| Compound | Space group | Case | Theory | Remark | Result |
|---|---|---|---|---|---|
| theta-aluminum oxide | C2/m, monoclinic | Mg-on-Al substitution, charge 0, spin 1/2, on the Al site with 6 O at a mean 1.93 Å, about C1 symmetry, nucleus: O with 3 Al at 1.77 to 1.87 Å, 2.64 Å from the atom with the most spin | r2SCAN on HSE06 geometries | HSE06, which gave the structure, may spread the hole too far | eQV_zz/h at the ¹⁷O nucleus 3.30 MHz; spin-up minus spin-down electron count in the atom's Voronoi cell 0.062 electrons |
| monoclinic ZrO2 | P21/c | Sc on Zr's site next to Ta on Zr's site, charge +1, spin 1/2, about C1 symmetry, nucleus: O with 3 Zr at 2.06 to 2.16 Å, 2.73 Å from the atom with the most spin | r2SCAN on HSE06 geometries | the sign means little, as η is near 1 | eQV_zz/h at the ¹⁷O nucleus 0.79 MHz |
| monoclinic hafnia | - | Zr-on-Hf substitution next to an In-on-Hf substitution, charge 0, spin 1/2, about C1 symmetry, nucleus: O with 3 Hf at 2.16 to 2.25 Å and 1 In at 2.21 Å, 2.62 Å from the atom with the most spin | r2SCAN on HSE06 geometries | - | eQV_zz/h at the ¹⁷O nucleus -1.27 MHz; spin-up minus spin-down electron count in the atom's Voronoi cell 0.023 electrons |
| ordered Hf0.5Zr0.5O2 | Pc, monoclinic | Rh-on-Hf substitution, polar orthorhombic phase, Hf and Zr in alternate (001) planes, charge -2, spin 1/2, about C1 symmetry, nucleus: O with 2 Zr at 2.05 to 2.17 Å and 1 Hf at 2.09 Å, 2.64 Å from the atom with the most spin | DD-PBE0 on HSE06 geometries | the sign means little, as η is near 1 | eQV_zz/h at the ¹⁷O nucleus 1.47 MHz |